With r2SCAN+rVV10, we obtain for Mn2GeSe5 in C222_1 a net magnetic moment μ of 0.00 μB/atom.